DFT results

| compound | case | theory | remark | Hill average of the bulk modulus, KH [GPa] | arithmetic mean of the Voigt and Reuss shear moduli [GPa] |
|---|---|---|---|---|---|
| polar o-ZrO₂ co-doped on the cation sublattice with Zn (6.25%) and Mo (6.25%) | σ = 0, single SQS configuration, Zr₂₈Zn₂Mo₂O₆₄ | HSE06 | not checked against measurements | 154 | 83 |